Simulation summary

rock-salt magnesium monoxide, -3% axial strain in the [111] direction / DFT (PBE) / directionally averaged hole effective mass (harmonic mean) 0.854 m_0 / strain energy per atom 8.979 meV/atom / uniaxial stress (tension positive) -9.708 GPa
Pd in Fm-3m / DFT (PBEsol) / DOS near EF (about ±0.2 eV) 2.120 states/eV per atom / average vF 2.958 10⁵ m/s / arithmetic mean of the Voigt and Reuss shear moduli 53.21 GPa / modulus of elasticity (Hill average) 146.8 GPa / C11 245.6 GPa / C12 182.9 GPa [lab value: shear modulus = 46.1 GPa (fcc), Young's modulus = 121 GPa (fcc, 293 K, dynamic), C11 = 227 GPa (cubic, single crystal, 298 K, adiabatic), C12 = 176 GPa (fcc, 298 K)]
Co5Cu in P-6m2, +3% biaxial strain in the (0001) plane / DFT (PBEsol) / DOS near EF (about ±0.2 eV) 0.896 states/eV per atom / spin polarization P close to the Fermi level -61.59 % / highest spin magnetic moment among all atomic sites 1.691 Bohr magnetons
B2 ruthenium monosilicide / DFT (PBEsol) / mean atomic volume 12.4 Å³/atom
Ag3VO4 (silver orthovanadate) in P-1 / r2SCAN meta-GGA / a-axis lattice constant 4.987 angstrom / unit-cell parameter b 5.619 angstrom / length of lattice vector c 9.560 angstrom / crystallographic density Dx 6.298 g/cm3 / ⟨dNN⟩ 1.915 angstrom / minimum distance from Ag to its nearest neighbors 2.155 angstrom
Ni4Ti4GeSi3 in Pm / r2SCAN meta-GGA / mean atomic volume 13.2 Å³/atom
TiPtS4 in P2/m / DFT-LDA (remark: doubtful: it includes the strain energy of another functional's geometry) / ΔEf -0.91 eV atom⁻¹
Mo3WTe8 in Imm2 / HSE06 hybrid DFT / theoretical band gap 1.16 eV